DFT results

[PBEsol + SOC + Landauer transport] Ni-doped Σ9 (114)[1-10] symmetric tilt grain boundary in bcc W, substituting for W, 2.35 solute atoms per nm² (remark: the same calculation in r2SCAN missed its lab check on pure metals' clean boundaries; the functionals differ widely on the added resistance; may not be converged): specific resistance added to the clean boundary's = -0.070 fΩ m², specific resistance = 1.53 fΩ m², mean electron reflection probability = 55.2 %, Landauer conductance per area = 0.3616 ×10¹⁵ S/m²
[LAK + Landauer transport] Mg at the Σ3 (111)[1-10] symmetric tilt grain boundary (coherent twin) in fcc Cu, substituting for Cu, 6.02 solute atoms per nm² (remark: the same calculation in r2SCAN missed its lab check on pure metals' clean boundaries; the solute hardly binds there; the solute's site lies off the boundary plane; may not be converged): specific resistance added to the clean boundary's = 0.0506 fΩ m², specific resistance = 0.0763 fΩ m², mean electron reflection probability = 7.84 %, Landauer conductance per area = 1.028 ×10¹⁵ S/m²